Calculated properties

Calculations on orthorhombic potassium cadmium germanide (K2CdGe) (Cmcm) (under 2 GPa pressure) with DFT (PBEsol) yield an atomic volume of 29.8 Å³ per atom.

Calculations on tetragonal Li8Hg intermetallic (I4/mmm) with PET-OMat-S (machine-learned potential) yield a polycrystalline shear modulus in the Voigt-Reuss-Hill approximation of 8.02 GPa, a Hill Young's modulus EH of 20.87 GPa, an elastic constant C11 of 31.65 GPa, an elastic constant C12 of 5.75 GPa, an elastic constant C13 of 14.75 GPa and an elastic constant C33 of 23.54 GPa.